Computed values

With r²SCAN+rVV10, we obtain for the reaction MoCl5 → MoCl4* + Cl* on hydroxyl-covered (-111) face of monoclinic-phase HfO2 with 2.3 singly coordinated and 2.3 bridging OH species per nm² (1.31 nm² cell) (remark: this method missed its lab check on barriers; a higher saddle may lie on the way; an unconfirmed saddle; other bonds change too; the saddle covers only part of the step; the saddle may be that of another motion) a saddle-point energy relative to the isolated reactants of -2.99 eV.